Calculated properties

r2SCAN run on Y diffusion along the Σ11 [11̄0] symmetric tilt boundary with a (113) boundary plane in fcc Ir (remark: this method missed its lab check) finished: segregation energy, E_seg, with respect to the most stable bulk site in Ir (negative for attraction) = -1.31 eV